Calculated properties

1. wurtzite Al₀.₇₅Sc₀.₂₅N alloyed with La at 8.33% of the cation sites, (0001) film at 0% biaxial strain, one quasi-random Al32Sc12La4N48 cell: r2SCAN+rVV10 effective coordination number of aluminum 4.0, mean bond distance of Al to its bonded neighbours 1.913 Å, effective coordination number of lanthanum 4.0, mean bond distance of La to its bonded neighbours 2.324 Å, effective coordination number of scandium 4.0, mean bond distance of Sc to its bonded neighbours 2.093 Å
2. wurtzite Al0.67Sc0.33N with Ca on 8.33% of the cation sites and Si on 8.33% of the cation sites, stress-free, one quasi-random Al24Sc16Si4Ca4N48 cell: r2SCAN+rVV10 effective coordination number of aluminum 3.9, mean bond distance of Al to its bonded neighbours 1.908 Å, effective coordination number of scandium 3.9, mean bond distance of Sc to its bonded neighbours 2.079 Å, effective coordination number of silicon 3.8, mean bond distance of Si to its bonded neighbours 1.788 Å
3. silicon-doped, cation-deficient Al₀.₇₅Sc₀.₂₅N, hexagonal BN-like polymorph with planarity enforced, 18.8% dopant and 6.25% compensating vacancies on cation sites, stress-free, one quasi-random Al24Sc12Si9N48 cell: r2SCAN+rVV10 effective coordination number of aluminum 4.4, mean bond distance of Al to its bonded neighbours 1.947 Å, effective coordination number of silicon 4.0, mean bond distance of Si to its bonded neighbours 1.802 Å, effective coordination number of scandium 4.7, mean bond distance of Sc to its bonded neighbours 2.099 Å
4. Ca/V co-doped zinc-blende AlN (16.7% Ca and 8.33% V, as fractions of cation sites), stress-free, one quasi-random Al36Ca8V4N48 cell: r2SCAN+rVV10 effective coordination number of aluminum 3.9, mean bond distance of Al to its bonded neighbours 1.900 Å, effective coordination number of vanadium 3.8, mean bond distance of V to its bonded neighbours 1.826 Å, effective coordination number of calcium 3.9, mean bond distance of Ca to its bonded neighbours 2.254 Å
5. zinc blende Al0.83Sc0.17N with Y on 12.5% of the cation sites, stress-free, one quasi-random Al34Sc8Y6N48 cell: r2SCAN+rVV10 effective coordination number of aluminum 4.0, mean bond distance of Al to its bonded neighbours 1.915 Å, effective coordination number of scandium 4.0, mean bond distance of Sc to its bonded neighbours 2.073 Å, effective coordination number of yttrium 4.0, mean bond distance of Y to its bonded neighbours 2.203 Å
6. wurtzite AlN alloyed with Sc at 33.3% of the cation sites, (0001) film at +1% biaxial strain, one quasi-random Al32Sc16N48 cell: r2SCAN+rVV10 effective coordination number of aluminum 4.0, mean bond distance of Al to its bonded neighbours 1.913 Å, effective coordination number of scandium 4.0, mean bond distance of Sc to its bonded neighbours 2.084 Å, effective coordination number of nitrogen 3.8, mean bond distance of N to its bonded neighbours 1.953 Å
7. polar Pca2₁ phase of HfO₂ with 6.25 cat.% Al and compensating vacancies on 1.56% of O sites, (001) film at +2% biaxial strain, one quasi-random Hf30Al2O63 cell: r2SCAN+rVV10 effective coordination number of aluminum 4.8, mean bond distance of Al to its bonded neighbours 1.895 Å, effective coordination number of hafnium 6.4, mean bond distance of Hf to its bonded neighbours 2.130 Å, effective coordination number of oxygen 3.2, mean bond distance of O to its bonded neighbours 2.113 Å
8. layered hexagonal (held flat) Al0.83Sc0.17N with compensating vacancies on 2.08% of the cation sites and compensating vacancies on 2.08% of the N sites, stress-free, one quasi-random Al39Sc8N47 cell: r2SCAN+rVV10 effective coordination number of aluminum 4.4, mean bond distance of Al to its bonded neighbours 1.946 Å, effective coordination number of scandium 4.7, mean bond distance of Sc to its bonded neighbours 2.094 Å, effective coordination number of nitrogen 4.4, mean bond distance of N to its bonded neighbours 1.964 Å
9. rs-AlN with 8.33 cation% Zn and 8.33 cation% Hf, stress-free, one quasi-random Al40Zn4Hf4N48 cell: r2SCAN+rVV10 effective coordination number of aluminum 5.9, mean bond distance of Al to its bonded neighbours 2.037 Å, effective coordination number of hafnium 5.9, mean bond distance of Hf to its bonded neighbours 2.131 Å, effective coordination number of zinc 5.8, mean bond distance of Zn to its bonded neighbours 2.139 Å
10. wurtzite AlN co-doped with Zn (6.25% of cation sites) and W (2.08% of cation sites), stress-free, one quasi-random Al44Zn3WN48 cell: r2SCAN+rVV10 effective coordination number of aluminum 4.0, mean bond distance of Al to its bonded neighbours 1.889 Å, effective coordination number of zinc 3.9, mean bond distance of Zn to its bonded neighbours 2.013 Å, effective coordination number of tungsten 4.0, mean bond distance of W to its bonded neighbours 1.871 Å
11. monoclinic (P21/c) Hf0.5Zr0.5O2 with Al on 6.25% of the cation sites, Ga on 6.25% of the cation sites and compensating vacancies on 3.12% of the O sites, stress-free, one quasi-random Hf14Zr14Al2Ga2O62 cell: r2SCAN+rVV10 effective coordination number of aluminum 5.1, mean bond distance of Al to its bonded neighbours 1.906 Å, effective coordination number of hafnium 6.6, mean bond distance of Hf to its bonded neighbours 2.118 Å, effective coordination number of zirconium 6.4, mean bond distance of Zr to its bonded neighbours 2.123 Å
12. tetragonal (P42/nmc) HfO₂:Al with Al at a cation-site fraction of 12.5% and compensating V_O at an O-site fraction of 3.12%, clamped to the polar phase's (111) plane at 0% biaxial strain, in its own lowest orientation, one quasi-random Hf28Al4O62 cell: r2SCAN+rVV10 (remark: the tetragonal cell is distorted, and is tetragonal only on average) effective coordination number of aluminum 4.4, mean bond distance of Al to its bonded neighbours 1.820 Å, effective coordination number of hafnium 6.5, mean bond distance of Hf to its bonded neighbours 2.127 Å, effective coordination number of oxygen 3.1, mean bond distance of O to its bonded neighbours 2.079 Å
13. wurtzite Al₀.₇₅Sc₀.₂₅N carrying Ti on the cation sublattice at 8.33% site occupancy and C on the anion sublattice at 8.33% site occupancy, stress-free, one quasi-random Al32Sc12Ti4C4N44 cell: r2SCAN+rVV10 effective coordination number of aluminum 4.0, mean bond distance of Al to its bonded neighbours 1.911 Å, effective coordination number of titanium 4.0, mean bond distance of Ti to its bonded neighbours 1.956 Å, effective coordination number of scandium 4.1, mean bond distance of Sc to its bonded neighbours 2.090 Å
14. zincblende Al₀.₇₅Sc₀.₂₅N with 6.25% Zr and 2.08% charge-compensating vacancies on the cation sublattice, stress-free, one quasi-random Al32Sc12Zr3N48 cell: r2SCAN+rVV10 effective coordination number of aluminum 4.0, mean bond distance of Al to its bonded neighbours 1.911 Å, effective coordination number of scandium 4.0, mean bond distance of Sc to its bonded neighbours 2.067 Å, effective coordination number of zirconium 3.9, mean bond distance of Zr to its bonded neighbours 2.048 Å
15. polar orthorhombic (Pca21) ZrO₂ with Al on 6.25% of the cation sites and Ta on 6.25% of the cation sites, (001) film at -2% biaxial strain, one quasi-random Zr28Al2Ta2O64 cell: r2SCAN+rVV10 effective coordination number of aluminum 5.3, mean bond distance of Al to its bonded neighbours 1.921 Å, effective coordination number of zirconium 6.7, mean bond distance of Zr to its bonded neighbours 2.127 Å, effective coordination number of tantalum 6.6, mean bond distance of Ta to its bonded neighbours 2.030 Å
16. layered hexagonal (held flat) Al0.67Sc0.33N with P on 8.33% of the anion sites, stress-free, one quasi-random Al32Sc16P4N44 cell: r2SCAN+rVV10 effective coordination number of aluminum 4.0, mean bond distance of Al to its bonded neighbours 1.968 Å, effective coordination number of scandium 4.5, mean bond distance of Sc to its bonded neighbours 2.143 Å, effective coordination number of nitrogen 4.2, mean bond distance of N to its bonded neighbours 2.004 Å
17. Zn/Ti co-doped zinc-blende AlN (4.17% Zn and 4.17% Ti, as fractions of cation sites), stress-free, one quasi-random Al44Zn2Ti2N48 cell: r2SCAN+rVV10 effective coordination number of aluminum 4.0, mean bond distance of Al to its bonded neighbours 1.891 Å, effective coordination number of titanium 4.0, mean bond distance of Ti to its bonded neighbours 1.915 Å, effective coordination number of zinc 3.9, mean bond distance of Zn to its bonded neighbours 2.014 Å
18. wurtzite Al₀.₇₅Sc₀.₂₅N alloyed with La at 16.7% of the cation sites, (0001) film at -3% biaxial strain, one quasi-random Al28Sc12La8N48 cell: r2SCAN+rVV10 effective coordination number of aluminum 3.9, mean bond distance of Al to its bonded neighbours 1.904 Å, effective coordination number of lanthanum 4.0, mean bond distance of La to its bonded neighbours 2.329 Å, effective coordination number of scandium 4.0, mean bond distance of Sc to its bonded neighbours 2.088 Å
19. wurtzite Al₀.₆₇Sc₀.₃₃N alloyed with Ga at 8.33% of the cation sites, (0001) film at +1% biaxial strain, one quasi-random Al28Sc16Ga4N48 cell: r2SCAN+rVV10 effective coordination number of aluminum 4.0, mean bond distance of Al to its bonded neighbours 1.913 Å, effective coordination number of scandium 4.0, mean bond distance of Sc to its bonded neighbours 2.084 Å, effective coordination number of gallium 4.0, mean bond distance of Ga to its bonded neighbours 1.966 Å
20. sphalerite-structure AlN:Lu (41.7 at.% of cations), stress-free, one quasi-random Al28Lu20N48 cell: r2SCAN+rVV10 effective coordination number of aluminum 4.0, mean bond distance of Al to its bonded neighbours 1.925 Å, effective coordination number of lutetium 4.0, mean bond distance of Lu to its bonded neighbours 2.168 Å, effective coordination number of nitrogen 3.6, mean bond distance of N to its bonded neighbours 1.987 Å
21. wurtzite AlN co-doped with Ca (16.7% of cation sites) and Si (16.7% of cation sites), (0001) film at -3% biaxial strain, one quasi-random Al32Ca8Si8N48 cell: r2SCAN+rVV10 effective coordination number of aluminum 3.8, mean bond distance of Al to its bonded neighbours 1.869 Å, effective coordination number of calcium 4.0, mean bond distance of Ca to its bonded neighbours 2.227 Å, effective coordination number of silicon 3.8, mean bond distance of Si to its bonded neighbours 1.754 Å
22. layered hexagonal (held flat) Al0.75Sc0.25N with P on 8.33% of the anion sites, stress-free, one quasi-random Al36Sc12P4N44 cell: r2SCAN+rVV10 effective coordination number of aluminum 4.0, mean bond distance of Al to its bonded neighbours 1.955 Å, effective coordination number of scandium 4.5, mean bond distance of Sc to its bonded neighbours 2.135 Å, effective coordination number of nitrogen 4.1, mean bond distance of N to its bonded neighbours 1.982 Å
23. wurtzite AlN alloyed with La at 8.33% of the cation sites, (0001) film at 0% biaxial strain, one quasi-random Al44La4N48 cell: r2SCAN+rVV10 effective coordination number of aluminum 4.0, mean bond distance of Al to its bonded neighbours 1.904 Å, effective coordination number of lanthanum 4.1, mean bond distance of La to its bonded neighbours 2.314 Å, effective coordination number of nitrogen 3.7, mean bond distance of N to its bonded neighbours 1.908 Å
24. rutile TiO₂ codoped with 2 Al_Ti and 2 Sb_Ti per 8 f.u., lowest arrangement found, stress-free, space group Cmmm: r2SCAN+rVV10 (remark: not checked against measurements) Al effective coordination number 6, max. Al displacement from ideal site 0.00 Å, average Sb–ligand bond length 1.979 Å, minimum first-shell bond length R_min of Sb 1.977 Å, Sb effective coordination number 6, max. Sb displacement from ideal site 0.00 Å
25. wurtzite AlN with Zn on 33.3% of the cation sites and V on 16.7% of the cation sites, stress-free, one quasi-random Al24Zn16V8N48 cell: r2SCAN+rVV10 effective coordination number of aluminum 3.9, mean bond distance of Al to its bonded neighbours 1.887 Å, effective coordination number of vanadium 3.8, mean bond distance of V to its bonded neighbours 1.822 Å, effective coordination number of zinc 3.8, mean bond distance of Zn to its bonded neighbours 2.000 Å
26. layered hexagonal phase of AlN with an ytterbium cation fraction of 16.7%, constrained to stay flat, stress-free, one quasi-random Al40Yb8N48 cell: r2SCAN+rVV10 effective coordination number of aluminum 4.4, mean bond distance of Al to its bonded neighbours 1.961 Å, effective coordination number of ytterbium 4.9, mean bond distance of Yb to its bonded neighbours 2.182 Å, effective coordination number of nitrogen 4.3, mean bond distance of N to its bonded neighbours 1.983 Å
27. wurtzite AlN co-doped with Sr (4.17% of cation sites) and Hf (4.17% of cation sites), stress-free, one quasi-random Al44Sr2Hf2N48 cell: r2SCAN+rVV10 effective coordination number of aluminum 4.0, mean bond distance of Al to its bonded neighbours 1.899 Å, effective coordination number of strontium 4.0, mean bond distance of Sr to its bonded neighbours 2.352 Å, effective coordination number of hafnium 4.0, mean bond distance of Hf to its bonded neighbours 2.040 Å
28. perovskite LaAlO3, (111) film at -2% biaxial strain, space group C2/m: r2SCAN+rVV10 (remark: not checked against measurements; its symmetry isn't settled) Al effective coordination number 6, max. Al displacement from ideal site 0.00 Å, max. O displacement from ideal site 0.16 Å
29. wurtzite AlN co-doped with Zn (16.7% of cation sites) and Ti (16.7% of cation sites), stress-free, one quasi-random Al32Zn8Ti8N48 cell: r2SCAN+rVV10 effective coordination number of aluminum 3.9, mean bond distance of Al to its bonded neighbours 1.890 Å, effective coordination number of zinc 3.9, mean bond distance of Zn to its bonded neighbours 2.023 Å, effective coordination number of titanium 3.9, mean bond distance of Ti to its bonded neighbours 1.920 Å
30. wurtzite AlN alloyed with Er at 41.7% of the cation sites, stress-free, one quasi-random Al28Er20N48 cell: r2SCAN+rVV10 effective coordination number of aluminum 3.9, mean bond distance of Al to its bonded neighbours 1.926 Å, effective coordination number of erbium 4.0, mean bond distance of Er to its bonded neighbours 2.212 Å, effective coordination number of nitrogen 3.4, mean bond distance of N to its bonded neighbours 1.992 Å
31. zincblende Al₀.₆₇Sc₀.₃₃N with 6.25% Si and 2.08% charge-compensating vacancies on the cation sublattice, stress-free, one quasi-random Al28Sc16Si3N48 cell: r2SCAN+rVV10 effective coordination number of aluminum 4.0, mean bond distance of Al to its bonded neighbours 1.906 Å, effective coordination number of scandium 3.9, mean bond distance of Sc to its bonded neighbours 2.071 Å, effective coordination number of silicon 3.9, mean bond distance of Si to its bonded neighbours 1.768 Å
32. cation-deficient rocksalt Al₀.₆₇Sc₀.₃₃N with 6.25% Ge and 2.08% compensating vacancies on the cation sublattice, stress-free, one quasi-random Al28Sc16Ge3N48 cell: r2SCAN+rVV10 effective coordination number of aluminum 5.8, mean bond distance of Al to its bonded neighbours 2.064 Å, effective coordination number of scandium 5.9, mean bond distance of Sc to its bonded neighbours 2.165 Å, effective coordination number of germanium 5.8, mean bond distance of Ge to its bonded neighbours 2.049 Å